Calculated properties

compound  space group  system  theory  real part of the refractive index at 193 nm (provided the direct gap exceeds the photon energy)  birefringence Δn at 193 nm for a photon energy below the direct gap
orthorhombic LiBO₂ (lithium metaborate)  No. 19  gap: HSE06, wavelength: 193, thickness: 500  r2SCAN with independent particles and HSE06's gap, at 193 nm  1.74  0.009